{"formula": "Na3CrO4", "sg": "I-42m", "case": "(100) surface, 10.0 Å film", "xc": "DFT (PBEsol)", "net magnetic moment [μB/atom]": 0.12}
{"formula": "TiNbSi2As2", "sg": "P4mm", "case": "Mo_Ti, 1 in every 4 substituted", "xc": "AM05", "density of states within about 0.4 eV of the Fermi level [states/eV per atom]": 0.290}
{"formula": "(100) RhNi surface", "sg": "I41/amd", "case": "9.0 Å thin film", "xc": "hybrid DFT (HSE06)", "remark": "doubtful: a missing or small moment may come from starting with too little spin, or none", "density of states within about 0.2 eV of the Fermi level [states/eV per atom]": 0.844}
{"formula": "Ti3Nb2Al2", "sg": "R-3m", "case": "Al_Ti^{0} (next to 4 Al, 6 Nb and 4 Ti), 28-atom host supercell, chemical potentials taken from the elemental phases", "xc": "DFT (r2SCAN)", "formation energy [eV]": -0.41}
{"formula": "In2MnTeO8", "sg": "Cmmm", "xc": "DFT (PBEsol)", "remark": "without LO-TO splitting", "highest zone-center phonon frequency [cm-1]": 742}
{"formula": "Mg4Au3Cu", "sg": "R-3m", "case": "Pd_Au (14-fold site), 1 in every 12 substituted", "xc": "DFT (r2SCAN)", "density of states within about 0.4 eV of the Fermi level [states/eV per atom]": 0.265}
{"formula": "SbBO3", "sg": "P-1", "case": "sheet, 1 layer thick", "xc": "r2SCAN+D3(BJ)", "hole mass (harmonic mean over directions) [m_e]": 0.870}
{"formula": "(11-20) Ca2MgO3 surface", "sg": "P-3m1", "case": "8.1 Å thin film", "xc": "r2SCAN+D3(BJ)", "surface energy [J/m2]": 1.91}
{"formula": "PbTiO3", "sg": "C2/c", "case": "Sn_Pb (site 2 of 2), 1 in every 8 substituted", "xc": "DFT (r2SCAN)", "remark": "doubtful: it includes the strain energy of another functional's geometry", "substitution energy [eV]": 0.00}
{"formula": "TaNbW2Co8", "sg": "P3m1", "case": "V_Co^{0} (site 2 of 4), 36-site supercell", "xc": "DFT (PBEsol)", "density of states within about 0.4 eV of the Fermi level [states/eV per atom]": 1.465, "spin polarisation near the Fermi level [%]": -4.09, "net spin moment of the cell [μB]": 2.777, "largest spin moment on one atom [μB]": 0.650}
{"formula": "AuAgF5", "sg": "C2/c", "case": "Zn substituting for Ag, 1 in 4", "xc": "HSE06+D3(BJ)", "calculated gap between filled and empty levels [eV]": 2.365, "net spin moment of the cell [μB]": 1, "largest spin moment on one atom [μB]": 0.631}
{"formula": "Ca4BiSb3Se8F4", "sg": "I4mm", "xc": "r2SCAN+D3(BJ)", "volume [Å³/atom]": 22.6}
{"formula": "Mo2VSnS8", "sg": "P3m1", "case": "Vac_Mo^{0} (site 1 of 2), 36-site supercell", "xc": "DFT (LDA)", "density of states within about 0.4 eV of the Fermi level [states/eV per atom]": 0.303, "spin polarisation near the Fermi level [%]": -7.51, "net spin moment of the cell [μB]": 1.703, "largest spin moment on one atom [μB]": 0.527}
{"formula": "ZrIrGa5", "sg": "P4/mmm", "case": "vanadium incorporated on the Zr sublattice, 1 in every 4 substituted", "xc": "vdW-DF2", "density of states within about 0.4 eV of the Fermi level [states/eV per atom]": 0.445, "spin polarisation near the Fermi level [%]": 14.75, "net spin moment of the cell [μB]": 2.026, "largest spin moment on one atom [μB]": 2.017}
{"formula": "Sc3PtZn3Si2", "sg": "P31m", "xc": "hybrid DFT (HSE06)", "density of states within about 0.4 eV of the Fermi level [states/eV per atom]": 0.288}
{"formula": "Ti2WNi", "sg": "P4/mmm", "case": "(110) surface, 4.4 Å film", "xc": "r2SCAN+rVV10", "work function [eV]": 4.41}